Formula, Case, Method, Remark, ΔG_rxn at 25 °C [kJ mol⁻¹]
formation of Si(OH)4 and SiH3(PH2) from H2O and Si(OH)3(SiH2PH2) in aqueous solution, "1 mol dm⁻³ in pure water, undissociated forms, no explicit solvent", DLPNO-CCSD(T)/CBS//B3LYP-D4 plus ωB97M-V/SMD solvation, checked against only a few measurements, -123.5
the aqueous reaction HF + Si(OH)3(SiH2PH2) → SiF(OH)3 + SiH3(PH2), "undissociated molecules at 1 mol/L in pure water, no explicit solvent", DLPNO-CCSD(T)/CBS//B3LYP-D4 plus ωB97M-V/SMD solvation, checked against only a few measurements; the continuum hydrates HF too weakly, -158.7